HfNb11Mn8Ru4 (I4/mmm) was studied in DFT (LDA), where its N(E) within ~0.4 eV of E_F equals 0.876 states/eV per atom.